- amorphous InGaZnO4 (a-InGaZnO4), O atom (bonded to 2 In and 1 Ga; 2.87 Å from the defect) at an O vacancy holding one H (charge +1; as H on metal; the missing O was bonded to 2 In and 1 Ga; nearest metals Ga at 1.9 Å, In at 2.1 Å, In at 2.7 Å, In at 3.5 Å and In at 3.6 Å): r2SCAN (remark: not checked against measurements; a learned potential made the glass; without the cell's charged background, about 0.2 eV higher per unit of positive charge; with the core hole its sign may differ) initial-state O 1s core-level binding energy shift relative to the O average in the defect-free film -0.14 eV, initial-state O 1s core-level shift (CLS) from the same atom's binding energy in the pristine structure 0.01 eV